First-principles data

Cd₂FeO₄ (P2₁/c) by r²SCAN+U → mean atomic volume 12 Å3/atom
BaY₂NiO₅ (Immm) by r²SCAN → largest atom-resolved magnetic moment 1.54 μ_B, net magnetization 0.00 T, energy gain of the FM state over the most stable alternative spin configuration -87 meV per magnetic atom